Calculated properties

r²SCAN on HSE06 geometries predicts that the magnesium-manganese pair (Mg(Ga)–Mn(Ga)) in wurtzite gallium nitride (space group P63mc) (charge +1, spin 1, about Cs symmetry, nucleus: Mn with 4 N at 1.76 to 1.82 Å, part of the defect and with the most spin) (remark: not checked against measurements) has a nuclear quadrupole coupling constant of ⁵⁵Mn of 8.28 MHz.